[r²SCAN+U] Cd2PdNpO6 (C2/m): electrons per atom (filled shells, Np 5f) = 3.6, band centre from the valence band top (filled shells, Np 5f) = -2.21 eV, electrons per atom (filled shells, O 2p) = 4.8, band centre from the valence band top (filled shells, O 2p) = -3.26 eV
[r2SCAN] La6Au2Al (Immm): electrons per atom (filled shells, La 5d) = 2.2, band centre from the Fermi level (filled shells, La 5d) = -1.39 eV, electrons per atom (filled shells, La 4f) = 0.1, band centre from the Fermi level (filled shells, La 4f) = -1.29 eV, electrons per atom (filled shells, Au 5d) = 9.5, band centre from the Fermi level (filled shells, Au 5d) = -5.16 eV
[r2SCAN] Na4U3NpN8 (R-3m): electrons per atom (filled shells, U 6d) = 1.9, band centre from the valence band top (filled shells, U 6d) = -3.76 eV, electrons per atom (filled shells, U 5f) = 2.6, band centre from the valence band top (filled shells, U 5f) = -1.96 eV, electrons per atom (filled shells, Np 6d) = 1.7, band centre from the valence band top (filled shells, Np 6d) = -3.55 eV
[r²SCAN+rVV10] Rb2Hg2PdBr4Cl4 (C2/m): electrons per atom (filled shells, Br 4p) = 5.5, band centre from the valence band top (filled shells, Br 4p) = -2.15 eV, electrons per atom (filled shells, Cl 3p) = 5.5, band centre from the valence band top (filled shells, Cl 3p) = -2.39 eV